Computed values

[MACE-MPA-0 (machine-learned potential)] Sn3Ge3S2Se2Te2 (Cm): θD from the mean sound velocity = 153.3 K
[DFT-PBEsol] chromium gallium carbide (Cr2GaC) (No. 160): θD from the mean sound velocity = 658.6 K